{"compound": "the reaction NH3* + O* → NH2* + OH* on Mo(110) precovered with 8.0 O per nm²", "system": "1.12 nm² cell", "method": "harmonic transition-state theory on optB88-vdW//rev-vdW-DF2", "remark": "the same calculation in rev-vdW-DF2 missed its lab check on clean surfaces' barriers", "log10 k_fwd (s⁻¹ per site, unit coverages) at 200 °C": 2.2, "log10 k_fwd (s⁻¹ per site, unit coverages) at 300 °C": 4.0, "log10 k_fwd (s⁻¹ per site, unit coverages) at 400 °C": 5.3, "log10 of the backward rate constant in site⁻¹ s⁻¹ at 300 °C and unit coverages": 7.1}
{"compound": "reaction RuO(cod)* → Ru(cod)* + O* on Ru(0001)", "system": "cod: 1,5-cyclooctadiene", "method": "harmonic transition-state theory on r2SCAN+rVV10//rev-vdW-DF2", "remark": "the same calculation in rev-vdW-DF2 missed its lab check on barriers", "log10(kf/s⁻¹) at 200 °C": 9.9, "log10(kf/s⁻¹) at 300 °C": 10.4, "log10(kf/s⁻¹) at 400 °C": 10.8, "log10 of the backward rate constant in site⁻¹ s⁻¹ at 300 °C and unit coverages": 8.2}
{"compound": "decomposition of adsorbed Rh(C2H4)2 to adsorbed Rh(C2H4) and adsorbed C2H4 on the Rh(111) surface", "method": "harmonic transition-state theory on r2SCAN+rVV10//rev-vdW-DF2", "remark": "the same calculation in rev-vdW-DF2 missed its lab check on barriers; the slab's lower magnetic state isn't used", "log10(kf/s⁻¹) at 200 °C": 11.2, "log10(kf/s⁻¹) at 300 °C": 11.4, "log10(kf/s⁻¹) at 400 °C": 11.5, "log10 of the backward rate constant in site⁻¹ s⁻¹ at 300 °C and unit coverages": 10.3}